r2SCAN predicts that Cᵢ in Os (P6₃/mmc, No. 194) (most favorable position, C 6-fold coordinated by Os) has a shortest C-Os distance of 2.03 Å and a distance of C from the nearest ideal Os site of 1.92 Å.